A surface O atom (bonded to 3 Zr, and to O of the adsorbate; 0.6 Å below the adsorbate-free surface's top heavy atom) beside adsorbed atomic O on bare m-ZrO2(-111) surface (0.75 nm⁻² coverage) was studied in r²SCAN+rVV10, where its minimum O–Zr bond length equals 2.26 Å, its longest O–Zr bond equals 2.29 Å and its distance from O to the bonded O atom of the adsorbate equals 1.48 Å.